DFT results

We ran rev-vdW-DF2//r²SCAN+rVV10 on the reaction Sc* + F* + HCOOH(g) → Sc(HCOO)* + HF(g) at a top Sc atom (originally bonded to 6 F) on ScF3(100) at its sixfold site (1.62 nm² cell) (remark: not checked against measurements) and found that its reaction energy of the ligand's uptake is -0.62 eV. We ran RPBE on r²SCAN geometries on a Crᵢ center in NTi [#225] (remark: not checked against measurements) and found that its solution energy (against bulk Cr) is 7.21 eV. We ran ωB97X-D3(BJ) on the gas-phase reaction HfCpCl3 + SiH3NHSiH3 → Hf(N(SiH3)2)Cl3 + CpH (second reactant: a molecular model of an imide bridge; surface modeled: silicon nitride) and found that its reaction entropy at 298 K and 1 bar is -5.5 J/(mol K). When the reaction Ga-O-H* + TiCl4 → Ga-O-TiCl3* + HCl (next cycle's ligand exchange; following O-H* + GaMe3 → O-GaMe2* + CH4 and then O-GaMe2* + H2O → O-GaMe(OH)* + CH4 and then O-GaMe(OH)* + H2O → O-Ga(OH)2* + CH4; the grafted Ga is bonded to one O and one OH of the surface) on α-cristobalite SiO2(101) with 4.9 single silanols per nm² (1.63 nm² cell) is calculated with RPBE//r²SCAN+rVV10 (remark: r2SCAN+rVV10 missed its lab check on barriers; the starting surface has a lower form), the activation barrier (from the adsorbed state) is 0.20 eV, the transition-state energy (relative to the separated reactants) is 0.38 eV, the reverse barrier (from the adsorbed products) is 0.44 eV and the overall barrier (largest rise from any state to a later one, desorption included) is 0.38 eV. When Rh diffusion via vacancies in Al₃Ti [#139] (Rh substituting for Al together with an Al vacancy as the initial state, whose lowest-energy solute-vacancy complex places Rh on an Ti site) is calculated with r²SCAN (remark: not checked against measurements; the host rearranges differently round the pair and the lone vacancy), the solute-vacancy binding energy (positive if they attract) is 0.66 eV. When a Moᵢ center in stibnite S₃Sb₂ is calculated with HSE06 (remark: a lower state may be missing; less sure for a partly filled d or f shell; this method missed its lab check), the transition level above valence band (+5/+3) is 0.45 eV, the transition level below conduction band (+5/+3) is 1.39 eV, the transition level above valence band (-2/-3) is 1.51 eV and the transition level below conduction band (-2/-3) is 0.32 eV. We ran harmonic transition-state theory on RPBE//rev-vdW-DF2 on H₂* dissociation to 2 H* on tetragonal-phase WSi₂(112) (Si-terminated, 9.6 N/nm² precoverage) (1.24 nm² of surface per periodic cell) (remark: the surface itself rearranges; the layer rearranges into a lower form than its reference; the layer has a lower arrangement that the search missed; counts from the reactant's rearranged layer; the top may be too high, as its layer is in a higher form than the reactant's; may include a further rebuilding of the surface) and found that its log10 of the forward rate constant in s⁻¹ (200 °C) is -5.1, its log10 of the forward rate constant in s⁻¹ (300 °C) is -2.4 and its log10 of the forward rate constant in s⁻¹ (400 °C) is -0.4. When a self-supporting film (orientation (100), thickness 4.88 nm) of AlPt [#198] (40 atomic layers, both surfaces Al/Pt-terminated and cleaved 0.92 Å above the next Al/Pt layer) is calculated with RPBE on rescaled r²SCAN geometries (remark: this method missed its lab check on elements' work functions), the work function is 4.40 eV. When an In atom (bonded to 5 O; 3.78 Å from the defect) at an O vacancy holding two H (charge 0; as two H on metals; the missing O was bonded to 1 In and 2 Ga; nearest metals Ga at 1.9 Å, Ga at 2.0 Å, In at 2.5 Å, In at 3.1 Å and In at 3.3 Å) in a-In-Ga-O (cation ratio In:Ga = 2:1) is calculated with r²SCAN (remark: not checked against measurements; a learned potential made the glass; with the core hole its sign may differ), the initial-state In 1s binding-energy shift (relative to its element's mean in the defect-free film) is 0.27 eV and the initial-state In 1s binding-energy shift (relative to the same atom without the defect) is 0.04 eV. We ran HSE06 on r²SCAN+rVV10 geometries on Gd-doped polar orthorhombic HfO₂ (Pca2₁) with Gd on 12.5% of cation sites and charge-compensating vacancies on 3.12% of O sites ((001) film, +2% biaxial strain, one Hf₂₈Gd₄O₆₂ SQS, lowest-barrier unconstrained switching path found, 32 f.u.) (remark: not checked against measurements) and found that its switching barrier is 34.8 meV per formula unit. We ran LAK ΔSCF on r²SCAN geometries on an In atom (with a share of the trapped electrons; neighbours O at 2.13, 2.15, 2.18 and 2.20 Å; nearest metal In at 2.81 Å; 4.08 Å from the defect) at interstitial H (charge -1; as a hydroxyl; nearest metals In at 2.4 Å, In at 2.5 Å, In at 2.6 Å, Zn at 2.6 Å and In at 2.9 Å) in amorphous In-Zn oxide (In:Zn = 2:1) (remark: not checked against measurements; a learned potential made the glass; the structure isn't a minimum in HSE06; it may ionize in a larger cell; metals trap two of the electrons, and in HSE06 such forms are almost never as stable as charge +1; includes a lasting rearrangement of the glass; without the cell's charged background, about 0.2 eV higher per unit of positive charge) and found that its core-level In 3d binding-energy shift (relative to its element's mean in the defect-free film) is -0.58 eV. We ran r²SCAN+rVV10 on one Kr atom in MgAl₂O₄ (amorphous) (remark: not checked against measurements; a learned potential made the glass; in some cells a lower path may be missing, or the top is approximate, as no saddle converged) and found that its barrier to permeation (highest point of the easiest path through the glass, relative to the free gas, median over 5 cells) is 5.67 eV, its barrier to permeation with zero-point energy (highest point of the easiest path through the glass, relative to the free gas, median over 5 cells) is 5.69 eV, its barrier to diffusion (highest point of the easiest path through the glass, relative to the lowest site, median over 5 cells) is 4.05 eV and its barrier to diffusion with zero-point energy (highest point of the easiest path through the glass, relative to the lowest site, median over 5 cells) is 4.06 eV. We ran harmonic transition-state theory on RPBE//rev-vdW-DF2 on the reaction Al(CH3CH(CH2)CH3)3* → Al(CH3CH(CH2)CH3)2* + CH3CH(CH2)CH3* on Al/Ni-terminated NiAl(110) precovered with 3.0 (EtCp) per nm² (1.64 nm² of surface per periodic cell) (remark: only an estimate, as no saddle converged; may be too fast, as any rise to the separated fragments isn't counted; the reactant is unbound in this method, so this means little) and found that its log10 of the forward rate constant in s⁻¹ (200 °C) is -27.4, its log10 of the forward rate constant in s⁻¹ (300 °C) is -20.7 and its log10 of the forward rate constant in s⁻¹ (400 °C) is -16.0. When a shorted capacitor of polar (Pca21) Hf0.5Zr0.5O2 (111) between Ir(111) electrodes (6 cation planes thick, ordered alloy, fcc Ir strained to fit the film, abrupt single-domain model, polarization counted from cubic fluorite, polarized from bottom to top, with one O vacancy just under cation plane 3 from the bottom (by its place in the cubic fluorite), on a site that is fourfold in the bulk, one per 45 Å², neutral cell) is calculated with PBEsol with a finer k-mesh on r²SCAN+rVV10 geometries (remark: not checked against measurements; includes a local reversal of the film's polarization; includes a change in the film far from the defect), the vacancy formation energy (relative to O2 at 0 K, uncorrected) is 5.54 eV. We ran rev-vdW-DF2//r²SCAN+rVV10 on the reaction CoCp(CO)2 → Co(C5H5)(CO)* + CO* (dissociative adsorption) on pristine Nb(110) surface (cell cross-section 1.23 nm² parallel to the surface) (remark: not checked against measurements) and found that its adsorption energy before reaction (negative if bound) is -5.27 eV, its reaction energy (from the separated reactants to the product) is -5.06 eV and its reaction energy (from the separated reactants to the product, at the best site found) is -5.39 eV. We ran r²SCAN on an N dangling bond (backed by two Si) with added H near the interface of Si3N4 on the polar faces of GaN (5.4 Å into the amorphous Si3N4 from interface 1, the Ga face, (0001), of GaN against Si3N4) (remark: one site in one model; a lower structure may be missing; a form with H as a separate proton is probably lower; not checked against measurements) and found that its binding energy (positive if bound) relative to a free H atom (charge 0 before and after) is 4.64 eV and its binding energy (positive if bound) relative to a free H atom (Fermi level at the VBM of GaN) is 3.83 eV.